ZnSn2O5 [Cmcm] by DD-r2SCANH+SOC → calculated VBM–CBM gap 4.04 eV
KHg2InSe4 [I222] by HSE06 → calculated VBM–CBM gap 2.27 eV